Simulation summary

Crystal	Symmetry	Case	Functional	Remark	Result
Ni2O6SnZr	#146	ferromagnetic	GGA-PBEsol	-	formation energy -1.78 eV/atom
AlO8Ta2Y	#82	-	HSE06 hybrid DFT	doubtful: it includes the strain energy of another functional's geometry	formation energy -3.14 eV/atom
Au4Cu5Hf	#12	-	SevenNet-0 (machine-learned potential)	-	bulk modulus 139 GPa
Fr4Mg2SSe3	#8	-	PBEsol0	-	theoretical minimum direct band gap 3.625 eV
Nb2SSe	#8	ε_biax = +1% in the (001) plane	r2SCAN meta-GGA	-	distance from Se to its farthest first-shell neighbor 2.711 Å; out-of-plane strain ε⊥ for the (001) orientation -0.743 %
Co2IrNiSi4	#47	-	r2SCAN meta-GGA	-	formation energy -0.26 eV/atom
CoFeMn8Ti10	#139	-	MACE-MPA-0 (machine-learned potential)	-	formation energy -0.33 eV/atom
Mg2ZnHgSe4	Cm	+2% uniaxial strain along [100]	BEEF-vdW	-	average volume per atom 27.7 Å^3/atom